First-principles data

OH-terminated amorphous SiO2 (4.1 OH nm⁻²), reaction O-[C3H9Si]* + HfI4 → O-HfI3* + [C3H9Si]I at a full inhibitor layer of (dimethylamino)trimethylsilane (bound by SiMe3(NMe2) + H* → SiC3H9* + C2H7N; 2.8 per nm²), 1.45 nm² supercell | rev-vdW-DF2//r2SCAN+rVV10 (remark: not checked against measurements; one patch of a glass that a learned potential made; the slab has a lower form) | ETS relative to the separated reactants 1.79 eV | activation energy Ea referenced to the adsorbed state 2.16 eV | reaction energy from the separated reactants to the adsorbed products 0.17 eV | ΔEr for non-interacting reactants going to non-interacting products -0.28 eV